Compound; Case; Functional; Remark; Highest filled level relative to the vacuum (on the atom's side) [eV]; Lowest empty level relative to the vacuum (on the atom's side) [eV]
Co on free-standing 1L h-BN with a V_B under +2% biaxial strain (tensile); initial adsorption site, periodic layer of 71 atoms per supercell; r²SCAN+rVV10; -; -5.61; -4.08
one Ir atom on a free-standing 1H-MoS2 sheet with an O impurity on one S site of the upper surface; at the site where it settles coming from above, 81 atoms per repeat unit of the sheet; HSE06+rVV10 on r²SCAN+rVV10 geometries; -; -5.89; -4.64
single In atom adsorbed on a free-standing 1H-MoS2 monolayer containing one substitutional Nb at one Mo site; initial adsorption site, periodic layer of 81 atoms per supercell; HSE06+rVV10 on r²SCAN+rVV10 geometries; -; -5.96; -3.81
single Al adatom on a free-standing pristine 1T-PtSe2 monolayer; initial adsorption site, periodic layer of 48 atoms per supercell; r²SCAN+rVV10; the spin state depends on the k-mesh; -4.64; -4.46